* strontium lanthanum aluminum nitride SrLa2AlN (P4/mmm, #123): MACE-MPA-0 (machine-learned potential) bulk modulus B 58 GPa
* Al2NP (P3m1): PBEsol bulk modulus B 117 GPa